| formula | space group | method | wavenumber of the highest-lying longitudinal polar phonon [cm-1] |
|---|---|---|---|
| BaNiCo3O8 | R-3m | r2SCAN+U and HSE06 | 707 |
| CrCs2F6 | Fm-3m | r2SCAN+U and HSE06 | 655 |
| TaSrO2N | Cc | r2SCAN meta-GGA | 1017 |
| MgRuF6 | R-3 | r2SCAN and HSE06 | 701 |
| CuLi2Sb | F-43m | r2SCAN meta-GGA | 362 |
| BaAu2F8 | I-4 | r2SCAN meta-GGA | 640 |
| Y2Cs3Br9 | R-3c | r2SCAN and r2SCAN+rVV10 | 245 |
| SnNiZr half-Heusler | - | r2SCAN meta-GGA | 256 |
| PtCaSr3O6 | R-3c | r2SCAN meta-GGA | 612 |
| CuBa2O2F | R-3m | r2SCAN meta-GGA | 683 |
| BaNb2O6 | C2221 | r2SCAN meta-GGA | 901 |
| SnTiMn2O6 | R3 | r2SCAN+U and HSE06 | 736 |
| Al2CuAgSe4 | I-42m | r2SCAN meta-GGA | 407 |
| V(CO3)2 | P21/c | r2SCAN+U and HSE06 | 1664 |
| CoGeTeO6 | P-31c | r2SCAN+U and HSE06 | 752 |
| alpha-Gd2S3 | - | r2SCAN and PBEsol | 337 |